Calculated properties

RbAuSe in Cmcm, neutral Au-on-Se antisite, biaxially strained by +1.6% in the (100) plane, cell of 24 atoms / SCAN (remark: doubtful) / net spin moment of the cell: 1 μB
ordered PtTe0.5S1.5, 2D slab / SevenNet-l3i5 (machine-learned potential) (remark: doubtful: the cell and its end members may not have kept one structure) / energy of mixing from PtTe2 and PtS2 as such sheets: 25.74 meV/atom
wolframite-type ZnWO4, (001) facet, film thickness 5.0 Å / DFT (PBE) / mean distance to the nearest neighbour: 1.817 Å / distance between the film's outermost nuclei: 4.269 Å / shortest distance between two atoms: 1.797 Å
Mg3MnTe4 in P-4m2, Cu substituting for Mn, 1 in 4 / DFT (PBEsol) / net spin moment of the cell: 4 μB / largest spin moment on one atom: 4.481 μB